Simulation summary

triclinic PdCuGe24Si32P6 (P1, #1) / r2SCAN / bulk modulus: 86 GPa